| Crystal | Symmetry | Case | Functional | Result |
|---|---|---|---|---|
| Ti4GeSi7 | #5 | +3% [001] uniaxial strain, lateral dimensions fixed | rev-vdW-DF2 | density of states within about 0.4 eV of the Fermi level 0.381 states/eV per atom |
| Ni4GeSi3 | #6 | under uniaxial strain of +1.5% in the [100] direction | DFT-PBE | density of states within about 0.2 eV of the Fermi level 0.309 states/eV per atom; energy relative to the unstrained cell 1.616 meV/atom; uniaxial stress, positive in tension 2.720 GPa |